DFT results

* gittinsite (ZrCaSi2O7), Ca(Zr), Δμ at the growth limit of lowest defect ΔHf: r2SCAN with HSE06 band edges formation energy with Fermi level at valence band top (charge -1) 5.29 eV, formation energy with Fermi level at valence band top (charge -2) 7.58 eV
* monoclinic Nb2Mn2O7(010) in C2/m, Mn termination above 2 O: r2SCAN+U moment within spheres of topmost atoms (Mn) 3.98 μB
* stannite SnHgCu2S4, Sn(Cu): r2SCAN with HSE06 band edges (remark: further charges may be stable) zero phonon line (hole capture at charge +1) 0.35 eV, relaxation energy (hole capture at charge +1) 0.15 eV, mean phonon energy (hole capture at charge +1) 14 meV, lower bound on the Huang Rhys factor (hole capture at charge +1) 10.8, classical barrier to nonradiative capture (hole capture at charge +1) 0.07 eV
* Cd4BeS5 in I-4, Al on Be's site: HSE transition level above valence band (+1/0) 2.56 eV, transition level below conduction band (+1/0) 0.03 eV
* tetragonal Ni2LaGe2(001) in I4/mmm, La termination above Ge: r²SCAN work function 2.28 eV
* orthorhombic Al4BaS7 in Pmn2_1, F(S), 2a position (0, 0.86, 0.52), optimal growth conditions for forming this defect: r2SCAN with HSE06 band edges formation energy with Fermi level at valence band top (charge +1) -1.61 eV, formation energy with Fermi level at valence band top (charge -1) 4.68 eV
* trigonal Zn4MgS5 in P3m1, Li(Zn), Wyckoff position 1a (0, 0, 0.8): r2SCAN with HSE06 band edges (remark: further charges may be stable) transition level above valence band (0/-1) 0.40 eV, transition level below conduction band (0/-1) 3.05 eV
* tetragonal YBiP2O8 in I-4m2, H(i): DD-RSH-CAM transition level above valence band (+1/-1) 4.92 eV, transition level below conduction band (+1/-1) 2.74 eV
* monoclinic TiAl4O8 in C2/m, self-trapped hole polaron: r²SCAN trapping energy 1.10 eV, level above valence band 2.57 eV, distortion energy 1.47 eV, hopping barrier 0.44 eV
* trigonal Ba2P in P-3m1: r2SCAN+rVV10 exfoliation energy 37.6 meV/Å², exfoliation energy 232 meV/atom, exfoliation energy from a better stacking 38.1 meV/Å², layer states at Fermi level 1.66 per eV per atom, layer work function 2.98 eV
* cubic BiAuCaSr(110) in F-43m, BiAuCaSr termination above BiAuCaSr, from the bulk band edges: HSE electron affinity 2.80 eV
* monoclinic BiGdO4(001) in P2_1/c, O termination above GdO, from the bulk band edges: HSE electron affinity 5.05 eV
* triclinic VOF2(010) in P1, F termination above F and V2OF, from the bulk band edges: r2SCAN+U ionization energy 7.15 eV
* ZrPtGe in Pnma, dilute S solute: r²SCAN (remark: it replaces Ge) heat of solution at saturation 2.10 eV, change of volume -0.4 Å³ per solute atom
* rhombohedral PbLi8O6 in R-3, N(O): r2SCAN with HSE06 band edges transition level above valence band (+3/+1) 0.82 eV, transition level below conduction band (+3/+1) 3.27 eV, transition level above valence band (+1/0) 1.32 eV, transition level below conduction band (+1/0) 2.77 eV, transition level above valence band (0/-1) 2.50 eV, transition level below conduction band (0/-1) 1.58 eV
* rhombohedral AlAgBa2 in R3m: r2SCAN+rVV10 exfoliation energy 25.5 meV/Å², exfoliation energy 125 meV/atom, layer states at Fermi level 0.19 per eV per atom, layer band overlap 0.27 eV, layer work function 2.38 eV
* cubic ErNaCs2Cl6 in Fm-3m, V(Er): r2SCAN+rVV10 with HSE06 band edges (remark: further charges may be stable) unpaired electrons outside 4f shells (charge +3) 0.00, unpaired electrons outside 4f shells (charge +1) 0.00, unpaired electrons outside 4f shells (charge -2) 1, unpaired electrons outside 4f shells (charge -3) 0.00
* tetragonal Cu2YGe2(103) in I4/mmm, Cu termination above Ge: r²SCAN tensile surface stress averaged over directions 0.5 N/m
* monoclinic Tl3BS3 in P2_1/m, S(Tl), 4f position, fractional coordinates 0.28, 0.55, 0.67: r2SCAN with HSE06 band edges (remark: further charges may be stable) zero phonon line (hole capture at charge 0) 0.76 eV, relaxation energy (hole capture at charge 0) 0.91 eV, mean phonon energy (hole capture at charge 0) 18 meV, lower bound on the Huang Rhys factor (hole capture at charge 0) 50.6, classical barrier to nonradiative capture (hole capture at charge 0) 0.01 eV
* InGa7O12 in P-1, Ga on In's site, in the growth that favours it most: r2SCAN with HSE06 band edges formation energy with Fermi level in mid gap -0.05 eV
* Ba2LaRuO6 in C2/m, (11-1) surface, ending in O over 2 Ba, from the bulk band edges: r²SCAN electron affinity 2.24 eV
* Magnéli phase V7O13(001), O termination above V2O, O and O: r²SCAN work function 4.64 eV
* beta-Si3N4, Hf(Si)-Mg(Si) associate: PBE0 (remark: the host may rearrange around Hf_Si–Mg_Si(+1)) transition level above valence band (+1/0) 0.58 eV
* monoclinic C6H5Cl2NaO4S in P2_1/c, V(Cl), 4e (0.42, 0.69, 0.92): r2SCAN+rVV10 with HSE06 band edges transition level above valence band (0/-1) 3.71 eV, transition level below conduction band (0/-1) 1.09 eV